Simulation summary

r2SCAN run on Ti2VC3 (I4/mmm, tetragonal) finished: electronic DOS in a window of about ±0.4 eV centered on the Fermi energy = 0.347 states/eV per atom
HSE06 run on Sc8Hf2Zr (P-1, triclinic) finished: electronic DOS in a window of about ±0.4 eV centered on the Fermi energy = 1.116 states/eV per atom
PBEsol run on Ta3Nb4 (I4/mmm, tetragonal) finished: electronic DOS in a window of about ±0.4 eV centered on the Fermi energy = 1.373 states/eV per atom
PBEsol run on UV2O6 (P-31m, trigonal), Kr(i)^{0}, periodic cell with 27 atoms (remark: doubtful) finished: electronic DOS in a window of about ±0.4 eV centered on the Fermi energy = 0.744 states/eV per atom, spin polarization near the Fermi level = 77.40 %
MS-PBEl run on V3IrRh (Cmmm) finished: electronic DOS in a window of about ±0.4 eV centered on the Fermi energy = 0.984 states/eV per atom
rVV10 run on PdF5 (C2/c, monoclinic), v(F)^{0} (site 2 of 3), periodic cell with 36 atoms finished: electronic DOS in a window of about ±0.4 eV centered on the Fermi energy = 0.929 states/eV per atom
SCAN+rVV10 run on YFeIrSi2 (I-4m2, tetragonal), Mn(Fe), site fraction 1/5 finished: electronic DOS in a window of about ±0.4 eV centered on the Fermi energy = 0.423 states/eV per atom, spin polarization near the Fermi level = -6.79 %, net spin magnetic moment per cell = 2.884 μB, largest on-site spin moment = 3.138 μB
LDA run on TaMoS3Se (P-3m1, trigonal) finished: electronic DOS in a window of about ±0.4 eV centered on the Fermi energy = 0.338 states/eV per atom